r²SCAN gives the 11 O atoms (those within 4 Å of the defect) at an O vacancy (charge 0; the missing O was bonded to 1 In, 1 Ga and 1 Zn; nearest metals Zn at 1.5 Å, Ga at 1.7 Å, In at 2.5 Å, In at 3.1 Å and Ga at 3.4 Å) in amorphous In-Ga-Zn oxide (In:Ga:Zn = 3:2:1) (remark: not checked against measurements; a learned potential made the glass) a mean initial-state O 1s core-level shift (CLS) in binding energy vs. the same atoms without the defect of -0.02 eV.
r²SCAN gives the 12 O atoms (those within 4 Å of the defect) at an O vacancy holding one H (charge -1; as H on metal; the missing O was bonded to 2 In and 2 Zn; nearest metals Zn at 1.8 Å, In at 2.3 Å, In at 2.4 Å, Zn at 2.7 Å and Zn at 3.6 Å) in amorphous In-Zn oxide (In:Zn = 1:5) (remark: not checked against measurements; a learned potential made the glass; it may ionize in a larger cell; metals trap two of the electrons, and in HSE06 such forms are almost never as stable as charge +1; without the cell's charged background, about 0.2 eV higher per unit of positive charge) a mean initial-state O 1s core-level shift (CLS) in binding energy vs. the same atoms without the defect of -0.09 eV.